Crystal; Space group; System; Theory; Remark; Result; experimental value
PtAu15; P-6m2; -; SevenNet-l3i5 (machine-learned potential); -; "Hill shear modulus 19.37 GPa; Young's modulus (Voigt–Reuss–Hill average) 55.65 GPa; elastic stiffness constant C11 183.2 GPa; elastic stiffness constant C12 138.5 GPa; elastic stiffness constant C13 129.9 GPa; elastic stiffness constant C33 161.0 GPa"; -
K2SrCdSb2; P-4m2; -; GGA-PBEsol; doubtful; low-frequency dielectric constant 16.1; -
D022 VPt3; -; spins ferromagnetic; GGA-PBEsol; -; "a 3.839 Å; lattice parameter c 7.812 Å; mass per unit volume 18.35 g/cm³; ⟨d_NN⟩ 2.715 Å"; VPt3 (TiAl3 type (DO22), I4/mmm): a = 3.86 Å
RbNa5As2; Immm; -0.5% biaxial strain in the (010) plane; HSE; -; "largest Rb–ligand distance in the first coordination shell 3.810 Å; (010) out-of-plane strain 0.164 %"; -
antiperovskite La3InN; Pm-3m; +4.5% biaxial strain in the (001) plane, other dimensions held; r²SCAN; without LO-TO splitting; highest Γ-point phonon frequency 283 cm^-1; -
Ti2TaMoC3; P-1, no. 2; P-1 order with 80% unlike pairs; BEEF-vdW; -; calculated electronic band gap 0.00 eV; -
KBa2O6I; R-3, no. 148; +1.6% uniaxial strain along [11-20], other dimensions held; SevenNet-l3i5 (machine-learned potential); -; "strain energy E_s 1.131 meV atom⁻¹; applied uniaxial stress (σ > 0 for tension) 1.323 GPa"; -
Cd2PbS3; P-3m1, no. 164; -; SCAN; doubtful: it includes the strain energy of another functional's geometry; formation enthalpy -0.65 eV per atom; -
SrMnNiAs2; I-4m2, no. 119; -; r²SCAN; -; "S-wave velocity of the polycrystalline material 2.161 km/s; Debye temperature from elastic constants 265.7 K"; -
melilite-type Sr2MnGe2OS6; -; spins ferromagnetic; GGA-PBEsol; -; largest atomic spin magnetic moment 4.093 Bohr magnetons; -
Sr3TiAl2O9; P-3m1, no. 164; -; GAM; -; mean atomic volume 11.7 Å³ per atom; -
FeAsP; P2/m, no. 10; on the lattice of RuAsP; B1WC; -; calculated min. direct gap 1.471 eV; -
BaCaZnSe3; Cm, no. 8; -; MACE-MPA-0 (machine-learned potential); -; "S-wave velocity of the polycrystalline material 1.736 km/s; Debye temperature from elastic constants 187.2 K"; -
TiVSn2S8; P-3m1, no. 164; -; PBEsol+DMFT; -; calculated electronic band gap 0.00 eV; -
C9H5N; P-1, no. 2; -; HSE06+D3(BJ); -; calculated electronic band gap 3.93 eV; -
PbSnO3; R-3, no. 148; +4.5% uniaxial strain along [1-100], other dimensions held; GGA-PBEsol; -; "strain energy E_s 14.32 meV atom⁻¹; applied uniaxial stress (σ > 0 for tension) 6.370 GPa"; -
RbAg3F6; Cmmm; -; GGA-PBEsol; -; formation enthalpy -1.40 eV per atom; -
Ca4GeTe2S3; C2; -1.6% uniaxial strain along [100]; SevenNet-l3i5 (machine-learned potential); -; mean atomic volume 26.9 Å³ per atom; -
TiTaW4; F-43m, no. 216; -; SevenNet-0 (machine-learned potential); -; lowest optical phonon frequency at Γ (imaginary shown as negative) 36.51 cm^-1; -
NiAuPd3In; P-6m2, no. 187; -; optPBE-vdW; -; mean atomic volume 16.3 Å³ per atom; -
SrAuAs; P63/mmc, no. 194; -; vdW-DF3-opt2; -; mean atomic volume 24.6 Å³ per atom; -
CoMn; P3m1; +2.4% biaxial strain in the (10-10) plane; LDA; -; net magnetic moment μ 0.65 μ_B/atom; -
Nb5Ga2C3; R-3m, no. 166; -; PET-OMat-S (machine-learned potential); -; "Hill shear modulus 104.4 GPa; Young's modulus (Voigt–Reuss–Hill average) 263.9 GPa; elastic stiffness constant C11 312.0 GPa; elastic stiffness constant C12 102.6 GPa; elastic stiffness constant C13 142.0 GPa; elastic stiffness constant C33 279.5 GPa"; -
AlS; Pnnm, no. 58; -; r²SCAN; -; "hole eff. mass (directional harmonic avg.) 0.988 mₑ; Hill shear modulus 20.30 GPa; Young's modulus (Voigt–Reuss–Hill average) 51.86 GPa; Poisson's ratio from the Hill-averaged bulk and shear moduli 0.277; longitudinal sound velocity v_l (polycrystalline) 5.587 km/s"; -
Ba3Sn2O7; Cmmm; -; GGA-PBEsol; -; hole eff. mass (directional harmonic avg.) 1.219 mₑ; -
CsNa2As; R-3m, no. 166; -; LDA; doubtful: the gap is so narrow that the bands may be crossed or inverted; calculated min. direct gap 0.032 eV; -
GaBNSb; P3m1, no. 156; on the lattice of AlBNSb; rev-vdW-DF2; -; DOS within ~0.4 eV of E_F 0.153 states/eV per atom; -
Ti3TaCo4Ga4; Pmm2, no. 25; -; MACE-MPA-0 (machine-learned potential); without LO-TO splitting; highest Γ-point phonon frequency 263 cm^-1; -
Ir4Cd3Si; I4/mmm, no. 139; -; PET-MAD-S 1.6 (machine-learned potential); -; compression modulus 181 GPa; -
Sr2PdH4; I4/mmm, no. 139; -; GGA-PBEsol; -; "elastic stiffness constant C13 24.29 GPa; elastic stiffness constant C33 77.84 GPa; elastic stiffness constant C44 16.92 GPa; Poisson's ratio from the Hill-averaged bulk and shear moduli 0.270; longitudinal sound velocity v_l (polycrystalline) 3.936 km/s; S-wave velocity of the polycrystalline material 2.210 km/s"; -
MnRu5Ga4; P4/mmm, no. 123; -; BEEF-vdW; -; mean atomic volume 13.9 Å³ per atom; -
PbSnZn2Se4; R3m, no. 160; -; r²SCAN; -; mean atomic volume 23.3 Å³ per atom; -